Simulation summary

Calculations on AlNiPt₂ in P4/mmm with r²SCAN yield a lattice constant a of 2.750 angstrom, a unit-cell edge length c of 3.580 angstrom, a calculated density of 14.59 g/cm3, an average nearest-neighbor distance ⟨dNN⟩ of 2.643 angstrom, a mean separation ⟨d⟩ between nickel and its 12 closest neighbors of 2.679 angstrom and a mean separation ⟨d⟩ between aluminum and its 12 closest neighbors of 2.679 angstrom.
With r²SCAN, we obtain for In2Ga2As3Sb in P3m1 (remark: without LO-TO splitting) a top zone-centre optical mode of 250 1/cm.
With HSE, we obtain for Ba₃OS₂ in P-3m1 (uniaxial strain ∥ [1-100]: +1.6%) a mean atomic volume of 28.6 Å³ per atom.
With GGA-PBEsol, we obtain for In₄Al₃P₆Sb in Cm (sheared by +3% between the [001] and [010] axes) a lowest optical-branch frequency at the BZ center (negative for an imaginary mode) of 50.56 1/cm.
With HSE, we obtain for Sn in Cmcm a calculated direct gap Eg,dir of 0.459 eV. Experiment gives Sn (α, Fd-3m) a band gap of 0.0 eV (300 K).
Calculations on SrCaS2 in R-3m with PET-MAD-S 1.6 (machine-learned potential) (remark: without LO-TO splitting) yield a top zone-centre optical mode of 261 1/cm.
With HSE, we obtain for Y2Pt2Cd in C2/m a calculated band-gap energy of 0.00 eV.
Calculations on Mg₅InGa in P4/mmm with optB86b-vdW yield a formation energy of -0.07 eV per atom.